Simulation summary

Compound  Symmetry  Theory  Incompressibility [GPa]
Zn2Hf2SO5  P1  HSE06  171
Nb2WMo4  R3m  PBEsol  259
Cs2ZnCl2Br2  I4/mmm  HSE06  14
ZnY3C  Pm-3m  PBEsol  76
Cu3In2Ge  P6/mmm  HSE06  83
ZrPd2Au  I4/mmm  EAM (force field)  155
W4Se3STe4  Pm  rVV10  46
LiHg2TlSe3S  Cm  PBEsol  39
ordered MgS0.8Se0.2  R3m  PBEsol  55
KCs4CuO2Se  P4/mmm  MACE-MPA-0 (machine-learned potential)  21
PbSi4C2Ge3  Imm2  PBEsol  89
SnGeSi2O8  C2/m  r²SCAN  272
Zr3IrGa5  P-62m  PBEsol  141
lithium magnesium borate (LiMgBO3)  P-1  PBEsol  95
RuPdSi2  P4/mmm  PET-OMAD-S (machine-learned potential)  206
BaSr3Mg2SbAs3  Cm  PBEsol  39